Calculated properties

a free-standing (011) film of 5 cation layers cut from monoclinic (P21/c) Hf0.5Zr0.5O2, Hf and Zr in alternate planes, bare by r2SCAN on r2SCAN+rVV10 geometries (remark: not checked against measurements) => surface energy (mean of both faces) 1.80 J/m2, energy relative to the bulk monoclinic (P21/c) phase 846.0 meV per cation, magnitude of the difference between its faces' vacuum levels 0.40 eV
vacuum-separated ZrO2 (011) slab containing 8 cation layers and constructed from the monoclinic structure (space group P21/c), O → 2 F substitution, 3 per 38 Å² on each side by r2SCAN+rVV10 (remark: not checked against measurements) => surface energy (mean of both faces, relative to the crystal and free HF and H2O at 0 K) -0.83 J/m2, energy relative to the bulk monoclinic (P21/c) phase and free HF and H2O at 0 K -245.9 meV per cation, energy change from the bare film (per O replaced by 2 F, taking up HF and giving off H2O, negative if favorable) -2.077 eV, magnitude of the difference between its faces' vacuum levels 0.00 eV, change in ionisation energy from the bare film (from the bulk band edge, mean of both faces) 3.35 eV
vacuum-separated HfO2 (001) slab containing 6 cation planes and constructed from the antipolar orthorhombic structure (space group Pbca), indices defined for lattice constants 10.0, 5.2, 5.0 Å, nothing adsorbed by r2SCAN on r2SCAN+rVV10 geometries (remark: not checked against measurements) => surface energy (mean of both faces) 1.93 J/m2, energy relative to the bulk monoclinic (P21/c) phase 565.1 meV per cation, energy of the crystal that it was cut from relative to the bulk monoclinic (P21/c) phase 44.1 meV per cation, magnitude of the difference between its faces' vacuum levels 0.00 eV